Relaxed structures from a DFT study of Cu(cyclo[CCHCHCHCH]) adsorbed on Cu(111)

They can include metastable forms and reference structures, such as a clean host or a free molecule. Learned potentials proposed many of the starting structures, and made any amorphous part.

A slab (C5Cu65H4), relaxed in rev-vdW-DF2 with the first 32 atoms held:
74
Lattice="10.2041 0 0 -5.102 8.837 0 0 0 22.5" pbc="T T F"
Cu 1.276 0.736 6
Cu 3.826 0.736 6
Cu 6.378 0.736 6
Cu 8.929 0.736 6
Cu 0 2.946 6
Cu 2.551 2.946 6
Cu 5.102 2.946 6
Cu 7.653 2.946 6
Cu -1.276 5.155 6
Cu 1.275 5.155 6
Cu 3.826 5.155 6
Cu 6.378 5.155 6
Cu -2.551 7.364 6
Cu 0 7.364 6
Cu 2.551 7.364 6
Cu 5.102 7.364 6
Cu 0 0 8.083
Cu 2.551 0 8.083
Cu 5.102 0 8.083
Cu 7.653 0 8.083
Cu -1.276 2.209 8.083
Cu 1.275 2.209 8.083
Cu 3.826 2.209 8.083
Cu 6.378 2.209 8.083
Cu -2.551 4.418 8.083
Cu 0 4.418 8.083
Cu 2.551 4.418 8.083
Cu 5.102 4.418 8.083
Cu -3.827 6.628 8.083
Cu -1.276 6.628 8.083
Cu 1.276 6.628 8.083
Cu 3.826 6.628 8.083
Cu 5.069 1.498 10.138
Cu 7.636 1.474 10.14
Cu -1.295 3.694 10.139
Cu 3.79 3.696 10.141
Cu 6.347 3.706 10.141
Cu -2.594 5.911 10.137
Cu -0.029 5.913 10.132
Cu 2.535 5.903 10.132
Cu 1.245 8.114 10.136
Cu -0.039 1.492 10.227
Cu 2.496 1.481 10.168
Cu 1.226 3.694 10.16
Cu 5.085 5.911 10.157
Cu -3.858 8.144 10.184
Cu -1.312 8.118 10.152
Cu 3.801 8.126 10.165
Cu 7.578 2.926 12.124
Cu 6.296 0.736 12.174
Cu 3.796 0.758 12.205
Cu 2.536 2.989 12.181
Cu 5.058 2.968 12.221
Cu -1.298 5.247 12.153
Cu 1.255 5.212 12.174
Cu 3.806 5.172 12.21
Cu -2.58 7.377 12.231
Cu -0.036 7.397 12.218
Cu 2.493 7.354 12.182
Cu 5.071 7.35 12.206
Cu 8.834 0.697 12.276
Cu 1.264 0.758 12.347
Cu -0.036 3.037 12.275
Cu 6.372 5.168 12.297
Cu -2.174 4.151 14.097
C 8.755 1.23 14.374
C -1.044 2.629 14.359
C 0.392 2.62 14.387
C 9.921 0.408 14.482
C 0.87 1.252 14.469
H 7.745 0.889 14.608
H 1.018 3.486 14.607
H 4.825 8.181 14.725
H 1.849 0.959 14.852

A slab (C5Cu65H4), relaxed in rev-vdW-DF2 with the first 32 atoms held:
74
Lattice="10.2041 0 0 -5.102 8.837 0 0 0 22.5" pbc="T T F"
Cu 1.276 0.736 6
Cu 3.826 0.736 6
Cu 6.378 0.736 6
Cu 8.929 0.736 6
Cu 0 2.946 6
Cu 2.551 2.946 6
Cu 5.102 2.946 6
Cu 7.653 2.946 6
Cu -1.276 5.155 6
Cu 1.275 5.155 6
Cu 3.826 5.155 6
Cu 6.378 5.155 6
Cu -2.551 7.364 6
Cu 0 7.364 6
Cu 2.551 7.364 6
Cu 5.102 7.364 6
Cu 0 0 8.083
Cu 2.551 0 8.083
Cu 5.102 0 8.083
Cu 7.653 0 8.083
Cu -1.276 2.209 8.083
Cu 1.275 2.209 8.083
Cu 3.826 2.209 8.083
Cu 6.378 2.209 8.083
Cu -2.551 4.418 8.083
Cu 0 4.418 8.083
Cu 2.551 4.418 8.083
Cu 5.102 4.418 8.083
Cu -3.827 6.628 8.083
Cu -1.276 6.628 8.083
Cu 1.276 6.628 8.083
Cu 3.826 6.628 8.083
Cu -0.016 1.483 10.146
Cu 2.507 1.495 10.133
Cu 5.079 1.486 10.137
Cu 7.628 1.482 10.144
Cu -1.296 3.7 10.143
Cu 3.793 3.702 10.144
Cu 6.351 3.698 10.14
Cu -2.574 5.905 10.136
Cu 5.068 5.911 10.144
Cu -3.867 8.128 10.133
Cu -1.304 8.118 10.125
Cu 1.244 3.724 10.176
Cu -0.016 5.92 10.189
Cu 2.5 5.922 10.202
Cu 1.243 8.1 10.189
Cu 3.776 8.108 10.175
Cu 3.782 0.827 12.158
Cu 6.359 0.793 12.189
Cu 8.926 0.775 12.193
Cu -0.034 2.932 12.194
Cu 2.521 2.958 12.207
Cu 5.075 2.978 12.211
Cu 7.621 2.965 12.206
Cu -1.335 5.143 12.187
Cu 3.814 5.163 12.193
Cu 6.336 5.163 12.212
Cu -2.651 7.357 12.158
Cu -0.115 7.431 12.221
Cu 5.079 7.386 12.206
Cu 1.275 0.738 12.289
Cu 1.237 5.138 12.326
Cu 2.552 7.41 12.324
Cu -1.609 8.292 14.113
C 0.04 7.349 14.34
C 0.228 5.917 14.387
C 1.367 7.918 14.383
H 6.686 0.141 14.536
H -0.573 5.191 14.543
C 1.622 5.618 14.485
C 2.336 6.871 14.482
H 2.046 4.669 14.815
H 3.368 6.992 14.813

A slab (C5Cu65H4), relaxed in rev-vdW-DF2 with the first 32 atoms held:
74
Lattice="10.2041 0 0 -5.102 8.837 0 0 0 22.5" pbc="T T F"
Cu 1.276 0.736 6
Cu 3.826 0.736 6
Cu 6.378 0.736 6
Cu 8.929 0.736 6
Cu 0 2.946 6
Cu 2.551 2.946 6
Cu 5.102 2.946 6
Cu 7.653 2.946 6
Cu -1.276 5.155 6
Cu 1.275 5.155 6
Cu 3.826 5.155 6
Cu 6.378 5.155 6
Cu -2.551 7.364 6
Cu 0 7.364 6
Cu 2.551 7.364 6
Cu 5.102 7.364 6
Cu 0 0 8.083
Cu 2.551 0 8.083
Cu 5.102 0 8.083
Cu 7.653 0 8.083
Cu -1.276 2.209 8.083
Cu 1.275 2.209 8.083
Cu 3.826 2.209 8.083
Cu 6.378 2.209 8.083
Cu -2.551 4.418 8.083
Cu 0 4.418 8.083
Cu 2.551 4.418 8.083
Cu 5.102 4.418 8.083
Cu -3.827 6.628 8.083
Cu -1.276 6.628 8.083
Cu 1.276 6.628 8.083
Cu 3.826 6.628 8.083
Cu 5.067 1.498 10.138
Cu 7.635 1.476 10.145
Cu -1.296 3.696 10.14
Cu 3.791 3.696 10.139
Cu 6.35 3.704 10.145
Cu -2.594 5.912 10.137
Cu -0.031 5.913 10.134
Cu 2.534 5.903 10.131
Cu 1.243 8.114 10.136
Cu -0.044 1.491 10.224
Cu 2.494 1.481 10.168
Cu 1.228 3.695 10.157
Cu 5.083 5.911 10.153
Cu -3.859 8.144 10.184
Cu -1.314 8.119 10.153
Cu 3.798 8.126 10.164
Cu 7.589 2.927 12.138
Cu 6.29 0.735 12.173
Cu 3.788 0.76 12.209
Cu 2.539 2.989 12.18
Cu 5.06 2.969 12.221
Cu -1.303 5.248 12.155
Cu 1.253 5.212 12.174
Cu 3.802 5.172 12.21
Cu -2.588 7.381 12.238
Cu -0.042 7.398 12.219
Cu 2.487 7.351 12.18
Cu 5.066 7.351 12.204
Cu 8.828 0.688 12.281
Cu 1.249 0.767 12.347
Cu -0.027 3.04 12.262
Cu 6.36 5.176 12.284
Cu -2.263 4.213 14.099
C 8.632 1.276 14.371
C -1.158 2.671 14.35
C 0.28 2.65 14.378
C 9.79 0.443 14.475
C 0.747 1.279 14.459
H 7.617 0.943 14.592
H 0.91 3.511 14.606
H 4.686 8.218 14.724
H 1.721 0.98 14.852

A slab (C5Cu65H4), relaxed in rev-vdW-DF2 with the first 32 atoms held:
74
Lattice="10.2041 0 0 -5.102 8.837 0 0 0 22.5" pbc="T T F"
Cu 1.276 0.736 6
Cu 3.826 0.736 6
Cu 6.378 0.736 6
Cu 8.929 0.736 6
Cu 0 2.946 6
Cu 2.551 2.946 6
Cu 5.102 2.946 6
Cu 7.653 2.946 6
Cu -1.276 5.155 6
Cu 1.275 5.155 6
Cu 3.826 5.155 6
Cu 6.378 5.155 6
Cu -2.551 7.364 6
Cu 0 7.364 6
Cu 2.551 7.364 6
Cu 5.102 7.364 6
Cu 0 0 8.083
Cu 2.551 0 8.083
Cu 5.102 0 8.083
Cu 7.653 0 8.083
Cu -1.276 2.209 8.083
Cu 1.275 2.209 8.083
Cu 3.826 2.209 8.083
Cu 6.378 2.209 8.083
Cu -2.551 4.418 8.083
Cu 0 4.418 8.083
Cu 2.551 4.418 8.083
Cu 5.102 4.418 8.083
Cu -3.827 6.628 8.083
Cu -1.276 6.628 8.083
Cu 1.276 6.628 8.083
Cu 3.826 6.628 8.083
Cu 5.075 1.501 10.14
Cu 1.229 3.698 10.143
Cu 3.786 3.703 10.147
Cu 6.343 3.702 10.139
Cu -2.599 5.904 10.128
Cu -0.033 5.915 10.132
Cu 2.528 5.913 10.137
Cu 5.06 5.917 10.147
Cu -1.307 8.116 10.137
Cu -0.017 1.495 10.225
Cu 2.503 1.475 10.151
Cu 7.649 1.486 10.167
Cu -1.292 3.692 10.154
Cu -3.865 8.132 10.163
Cu 1.253 8.123 10.153
Cu 3.795 8.144 10.184
Cu 2.521 2.932 12.146
Cu 3.833 0.738 12.172
Cu 6.341 0.763 12.206
Cu 5.056 2.974 12.219
Cu 7.579 2.991 12.18
Cu -1.335 5.212 12.175
Cu 1.223 5.249 12.156
Cu 6.322 5.178 12.209
Cu -2.569 7.35 12.18
Cu -0.036 7.399 12.219
Cu 2.511 7.387 12.234
Cu 5.057 7.356 12.2
Cu 1.296 0.685 12.302
Cu 8.886 0.772 12.338
Cu -0.062 3.041 12.262
Cu 3.775 5.184 12.256
Cu 2.267 4.271 14.094
C -0.726 1.323 14.444
C 1.594 1.333 14.39
C -0.267 2.695 14.381
C 1.173 2.724 14.358
C 0.443 0.492 14.472
H 2.612 1.005 14.601
H -0.9 3.551 14.623
H -4.656 8.267 14.723
H 8.501 1.014 14.821

A slab (C5Cu65H4), relaxed in rev-vdW-DF2 with the first 32 atoms held:
74
Lattice="10.2041 0 0 -5.102 8.837 0 0 0 22.5" pbc="T T F"
Cu 1.276 0.736 6
Cu 3.826 0.736 6
Cu 6.378 0.736 6
Cu 8.929 0.736 6
Cu 0 2.946 6
Cu 2.551 2.946 6
Cu 5.102 2.946 6
Cu 7.653 2.946 6
Cu -1.276 5.155 6
Cu 1.275 5.155 6
Cu 3.826 5.155 6
Cu 6.378 5.155 6
Cu -2.551 7.364 6
Cu 0 7.364 6
Cu 2.551 7.364 6
Cu 5.102 7.364 6
Cu 0 0 8.083
Cu 2.551 0 8.083
Cu 5.102 0 8.083
Cu 7.653 0 8.083
Cu -1.276 2.209 8.083
Cu 1.275 2.209 8.083
Cu 3.826 2.209 8.083
Cu 6.378 2.209 8.083
Cu -2.551 4.418 8.083
Cu 0 4.418 8.083
Cu 2.551 4.418 8.083
Cu 5.102 4.418 8.083
Cu -3.827 6.628 8.083
Cu -1.276 6.628 8.083
Cu 1.276 6.628 8.083
Cu 3.826 6.628 8.083
Cu -0.02 1.49 10.142
Cu -1.307 3.696 10.137
Cu 6.344 3.693 10.143
Cu -2.583 5.911 10.136
Cu -3.849 8.122 10.136
Cu -1.309 8.118 10.138
Cu 1.236 8.118 10.118
Cu 3.822 8.131 10.111
Cu 2.525 1.528 10.198
Cu 5.076 1.473 10.164
Cu 7.611 1.473 10.171
Cu 1.259 3.708 10.191
Cu 3.789 3.702 10.19
Cu -0.013 5.892 10.163
Cu 2.516 5.892 10.165
Cu 5.044 5.897 10.173
Cu 2.581 7.458 12.081
Cu 1.237 0.747 12.208
Cu 3.792 0.743 12.225
Cu 8.909 0.769 12.225
Cu -0.074 2.94 12.162
Cu 5.104 2.922 12.183
Cu 7.609 2.948 12.218
Cu -1.348 5.165 12.186
Cu 6.349 5.165 12.19
Cu -2.594 7.381 12.201
Cu -0.069 7.402 12.188
Cu 5.091 7.405 12.194
Cu 6.348 0.698 12.316
Cu 1.189 5.211 12.314
Cu 3.799 5.226 12.288
Cu 2.524 2.93 12.391
C 2.435 4.162 13.922
Cu 1.395 7.185 14.086
H 0.254 4.147 14.5
C 1.223 4.648 14.533
H 4.562 4.717 14.475
C 3.496 4.961 14.507
C 2.947 5.89 15.435
C 1.539 5.697 15.483
H 3.522 6.539 16.094
H 0.882 6.033 16.288
